Computed values

According to DFT (PBEsol), monoclinic ordered In0.75Ga0.25Sb0.25As0.75 (Pm, #6) (remark: doubtful: the cell and its end members may not have kept one structure) has an energy of mixing from In3GaAs4 and In3GaSb4 in the Amm2 structure of 12.78 meV/atom.